Calculated properties

[an optimally tuned hybrid (PBE-based, with a spin-orbit correction)] ZnSnC8O8N12H20Cl4 [P-1, #2]: calculated band gap indirectness (E_dir − Eg) from the optimally tuned hybrid = 0.01 eV
[DFT-r2SCAN] Y4Mg3In [Im-3m, #229]: shear modulus of elasticity = 30 GPa, Young modulus = 75 GPa
[an optimally tuned hybrid (PBE-based, with a spin-orbit correction)] AgAlTeSe [I212121, #24]: calculated band gap indirectness (E_dir − Eg) from the optimally tuned hybrid = 0.00 eV
[DFT-r2SCAN] Tb3GaO6 [Cmc21]: depth of the electron polaron state below the conduction band minimum = 2.11 eV, electron self-trapping energy = 0.37 eV